Calculated properties

When Ti on Si's site next to interstitial O in 4H-SiC (P63mc) (4H polytype, charge -1, spin 1/2, on the quasi-cubic site of Si, about Cs symmetry, nucleus: O with 1 C at 1.40 Å, 1 Si at 1.62 Å and 1 Ti at 1.95 Å, part of the defect, 1.95 Å from the atom with the most spin) is calculated with r²SCAN on HSE06 geometries (remark: this charge is never the stable one; sensitive to the k-mesh; in a test radical the isotropic part was over 25% off the all-electron value), the isotropic ¹⁷O hyperfine coupling a is -21.9 MHz and the axial ¹⁷O hyperfine coupling b (A∥ = a + 2b) is -0.78 MHz.
When SiH2I2 on Si-terminated CoSi2(111) pre-covered with 3.4 EtCp nm⁻² (surface cell area 1.49 nm²) is calculated with rev-vdW-DF2 (remark: this method missed its lab check on clean surfaces; the layer has a lower arrangement that the search missed), the adsorption energy (negative if bound) is -0.48 eV.
When an N atom (bonded to 4 Ga at 1.89 to 1.99 Å; 3.2 Å from the defect's centre; 1.6 Å into the GaN from the interface at the Ga face (0001) of GaN) at an N vacancy with added H (charge +2; 1.4 Å into the GaN from the interface at the Ga face (0001) of GaN) in a stack of pseudomorphic Al0.25Ga0.75N on GaN(0001) is calculated with HSE06 ΔSCF (remark: atoms' shifts narrowly missed their lab check; one small model of the interface; the alloy is an ordered stand-in; the passivant doesn't stay bonded at the defect), the core-level N 1s binding-energy shift (relative to the same atom without the defect) is 0.89 eV.
We ran ωB97X-D3(BJ) on the gas-phase protolysis NiCl2 + CH3CH2OH → Ni(CH3CH2O)Cl + HCl and found that its Ni-O distance (new bond in the first product) is 1.70 Å, its Ni-O Mayer bond order (new bond in the first product) is 1.09, its Hirshfeld charge on the Ni in the first product is 0.40 e, its H-Cl distance (new bond in the second product) is 1.28 Å and its H-Cl Mayer bond order (new bond in the second product) is 0.99.
We ran HSE06 on r²SCAN geometries on an In atom (bonded to 5 O; 3.39 Å from the defect) at interstitial H (charge -1; as H on metal; nearest metals In at 1.9 Å, In at 2.0 Å, Ga at 3.0 Å, Ga at 3.2 Å and In at 3.4 Å) in amorphous multicomponent oxide with In, Ga and Zn cations in a mole ratio of 2:3:1 (remark: such values missed their lab check, which had only other elements; a learned potential made the glass; the structure isn't a minimum in HSE06; usually not the lowest form at this charge) and found that its quadrupole coupling C_Q of ¹¹⁵In is 222 MHz.
When an yttrium-on-aluminum substitution neighboring a lithium-on-aluminum substitution in 2H-AlN (net charge -2 e) is calculated with r2SCAN (remark: such values missed their lab check), the initial-state N 1s binding-energy shift from the perfect crystal (one atom 1.4 Å from the defect's centre) is -2.39 eV, the initial-state N 1s binding-energy shift from the perfect crystal (one atom 2.0 Å from the defect's centre) is -1.38 eV, the initial-state N 1s binding-energy shift from the perfect crystal (mean over 2 atoms 2.8 Å from the defect's centre) is -1.44 eV, the initial-state N 1s binding-energy shift from the perfect crystal (mean over 2 atoms 3.0 Å from the defect's centre) is -2.08 eV and the initial-state N 1s binding-energy shift from the perfect crystal (one atom 3.6 Å from the defect's centre) is -1.06 eV.
We ran optB86b-vdW on r²SCAN geometries on vacancy-assisted tantalum migration in TiSi2 (Cmcm) (substituting for Ti, with an Ti vacancy partner, cell setting a < c < b, rich conditions bounded by the elemental phases or by spontaneous vacancy formation, other compounds neglected) (remark: the same calculation in r2SCAN missed its lab check; an upper bound; diffusion in real samples may be far faster) and found that its activation energy of diffusion with equilibrium vacancies (Ti-rich) is 7.95 eV and its activation energy of diffusion with equilibrium vacancies (Si-rich) is 6.26 eV.
When a germanium-on-lanthanum substitution neighboring a fluorine-on-oxygen substitution in hexagonal La2O3 (P-3m1) (charge +1, spin 1/2, on the O site with 6 La at a mean 2.73 Å, about Cs symmetry, nucleus: La with 7 O at 2.34 to 2.69 Å, 3.47 Å from the atom with the most spin, mean of 2 alike) is calculated with PBEsol on HSE06 geometries (remark: this charge is never the stable one; the isotropic part lacks core polarization), the isotropic ¹³⁹La hyperfine coupling a is 21.0 MHz and the axial ¹³⁹La hyperfine coupling b (A∥ = a + 2b) is 0.83 MHz.